Within TM, rhombohedral HfSnS2 (hafnium tin sulfide) (R-3m, No. 166) (remark: doubtful: it includes the strain energy of another functional's geometry) is found to have an enthalpy of formation of -1.17 eV atom⁻¹.
Within r2SCAN+rVV10, neutral antisite Sn on the Pb sublattice (Sn_Pb) (site 2 of 2) in monoclinic Pb4SnSe5 (lead tin selenide) (C2/m, No. 12) (30-atom cell) is found to have a theoretical maximum gap around the Fermi energy of 0.242 eV and a theoretical highest occupied to lowest unoccupied eigenvalue gap of 0.242 eV.